According to RPBE//rev-vdW-DF2, Al(CH<sub>3</sub>)<sub>3</sub> adsorbed on an aluminum-terminated Al<sub>3</sub>Ta(110) slab precovered with 5.7 iodine atoms per nm² (periodic surface cell of 1.4 square nanometres) (remark: a rough estimate, and no saddle) has an adlayer penetration energy, referenced to the gas-phase molecule of 1.68 eV.
At the r²SCAN+rVV10//rev-vdW-DF2 level, PtCl2(CO)2 adsorbed on Si-terminated PtSi(011) (b < a < c) precovered with 5.7 Cl nm⁻² (1.58 nm² surface supercell) (remark: a rough estimate, and no saddle; the path's top lies elsewhere) shows an adlayer penetration energy, referenced to the gas-phase molecule of 0.53 eV.
At the rev-vdW-DF2 level, SiH<sub>3</sub>CH<sub>3</sub> on N(CH<sub>3</sub>)<sub>2</sub>-covered, Si-terminated TaSi<sub>2</sub>(10-12) (N(CH<sub>3</sub>)<sub>2</sub> coverage 3.9 nm⁻²) (periodic surface cell of 1.53 square nanometres) (remark: a rough estimate, and no saddle) shows an adlayer penetration energy, referenced to the gas-phase molecule of 0.21 eV.